Calculated properties

aqueous equilibrium [HfF3(OH)(H2O)2] + HF + H2O ⇌ [HfF4(H2O)4]
functional: PBE0-D3(BJ)/SMD//B3LYP-D4 with 12 explicit outer waters
remark: not checked against measurements, and ωB97M-V/SMD's mean absolute error on binding constants is 2.5 log units
log10 of the equilibrium constant at 25 °C: 0.5

the aqueous equilibrium [TiO(OH)4]²⁻ + C2H6O2 ⇌ [TiO(C2H4O2)(OH)2]²⁻ + 2 H2O, ligand, in any protonation state: ethylene glycol
functional: LC-ωPBE-D3(BJ)/SMD//B3LYP-D4 with no outer waters
remark: not checked against measurements, and ωB97M-V/SMD's mean absolute error on binding constants is 9.3 log units
log10 of the equilibrium constant at 25 °C: 2.6

exchange reaction H$_4$SiO$_4$ + [Sb(OH)$_6$]⁻ ⇌ H$_2$O + [Sb(H$_3$SiO$_4$)(OH)$_5$]⁻ in aq. solution, ligand, in any protonation state: silicate
functional: DLPNO-CCSD(T)/CBS//B3LYP-D4 plus ωB97M-V/SMD solvation with no outer waters
remark: not checked against measurements, and ωB97M-V/SMD's mean absolute error on binding constants is 9.3 log units
log10 of the equilibrium constant at 25 °C: 2.6

the aqueous equilibrium [TaF(OH)5]⁻ + HF ⇌ [TaOF2(OH)2(H2O)]⁻ + H2O
functional: ωB97M-V/SMD//B3LYP-D4 with no outer waters
remark: not checked against measurements, and ωB97M-V/SMD's mean absolute error on binding constants is 9.3 log units
log10 of the equilibrium constant at 25 °C: 10.5
standard Gibbs energy of reaction at 25 °C: -60.0 kJ/mol

the aqueous equilibrium [ReO3(OH)(H2O)] + C2H5NO2 ⇌ [ReO3(C2H4NO2)(H2O)] + H2O, ligand, in any protonation state: glycinate
functional: DLPNO-CCSD(T)/CBS//B3LYP-D4 plus ωB97M-V/SMD solvation with no outer waters
remark: not checked against measurements, and ωB97M-V/SMD's mean absolute error on binding constants is 9.3 log units
log10 of the equilibrium constant at 25 °C: 5.1

reaction of [TeO(OH)$_2$(H$_2$O)] with C$_6$H$_6$O$_2$ in water to give [Te(C$_6$H$_4$O$_2$)(OH)$_2$] and 2 H$_2$O, ligand, in any protonation state: catecholate
functional: ωB97M-V/SMD//B3LYP-D4 with no outer waters
remark: not checked against measurements, and ωB97M-V/SMD's mean absolute error on binding constants is 9.3 log units
log10 of the equilibrium constant at 25 °C: 4.3
standard Gibbs energy of reaction at 25 °C: -24.7 kJ/mol

the aqueous equilibrium [Sb(H2PO4)(OH)2(H2O)2] + H3PO4 ⇌ [Sb(H2PO4)2(OH)(H2O)] + 2 H2O, ligand, in any protonation state: phosphate
functional: ωB97M-V/SMD//B3LYP-D4 with 12 explicit outer waters
remark: not checked against measurements, and ωB97M-V/SMD's mean absolute error on binding constants is 2.5 log units
log10 of the equilibrium constant at 25 °C: 2.4
standard Gibbs energy of reaction at 25 °C: -13.7 kJ/mol

aqueous-phase ligand exchange between [Pt(OH)$_4$(H$_2$O)$_2$] and C$_3$H$_4$N$_2$ yielding [Pt(C$_3$H$_4$N$_2$)(OH)$_4$(H$_2$O)] + H$_2$O, ligand, in any protonation state: imidazole
functional: ωB97M-V/C-PCM//B3LYP-D4 with no outer waters
remark: not checked against measurements, and ωB97M-V/SMD's mean absolute error on binding constants is 9.3 log units
log10 of the equilibrium constant at 25 °C: 12.4

aqueous-phase ligand exchange between [WO$_2$(C$_2$H$_3$O$_2$)(OH)(H$_2$O)$_2$] and C$_2$H$_4$O$_2$ yielding [WO$_2$(C$_2$H$_4$O$_2$)$_2$(OH)$_2$] + H$_2$O, ligand, in any protonation state: acetate
functional: ωB97M-V/C-PCM//B3LYP-D4 with no outer waters
remark: not checked against measurements, and ωB97M-V/SMD's mean absolute error on binding constants is 9.3 log units
log10 of the equilibrium constant at 25 °C: -0.1

the aqueous equilibrium [MoO3(C6H4O2)]²⁻ + C6H6O2 ⇌ [MoO2(C6H4O2)2]²⁻ + H2O, ligand, in any protonation state: catecholate
functional: PBE0-D3(BJ)/SMD//B3LYP-D4 with 12 explicit outer waters
remark: not checked against measurements, and ωB97M-V/SMD's mean absolute error on binding constants is 2.5 log units
log10 of the equilibrium constant at 25 °C: 5.6

reaction of [Pt(OH)$_4$(H$_2$O)$_2$] with C$_2$H$_7$NO in water to give [Pt(C$_2$H$_6$NO)(OH)$_3$(H$_2$O)] and 2 H$_2$O, ligand, in any protonation state: ethanolamine
functional: r2SCAN-D4/SMD//B3LYP-D4 with 12 explicit outer waters
remark: not checked against measurements, and ωB97M-V/SMD's mean absolute error on binding constants is 2.5 log units
log10 of the equilibrium constant at 25 °C: 12.8

exchange reaction C$_2$H$_5$NO$_2$ + [Sb(OH)$_6$]⁻ ⇌ H$_2$O + [Sb(C$_2$H$_4$NO$_2$)(OH)$_5$]⁻ in aq. solution, ligand, in any protonation state: glycinate
functional: PBE0-D3(BJ)/SMD//B3LYP-D4 with no outer waters
remark: not checked against measurements, and ωB97M-V/SMD's mean absolute error on binding constants is 9.3 log units
log10 of the equilibrium constant at 25 °C: -1.1

1:1 reaction of aqueous [Ge(H$_2$SiO$_4$)(OH)$_4$]²⁻ with dissolved H$_4$SiO$_4$ yielding [Ge(H$_3$SiO$_4$)$_2$(OH)$_4$]²⁻, ligand, in any protonation state: silicate
functional: r2SCAN-D4/SMD//B3LYP-D4 with 12 explicit outer waters
remark: not checked against measurements, and ωB97M-V/SMD's mean absolute error on binding constants is 2.5 log units
log10 of the equilibrium constant at 25 °C: 0.9

the aqueous equilibrium [Ge(OH)6]²⁻ + C6H5NO2 ⇌ [Ge(C6H4NO2)(OH)5]²⁻ + H2O, ligand, in any protonation state: picolinate
functional: ωB97M-V/SMD//B3LYP-D4 with 12 explicit outer waters
remark: not checked against measurements, and ωB97M-V/SMD's mean absolute error on binding constants is 2.5 log units
log10 of the equilibrium constant at 25 °C: 1.9
standard Gibbs energy of reaction at 25 °C: -10.8 kJ/mol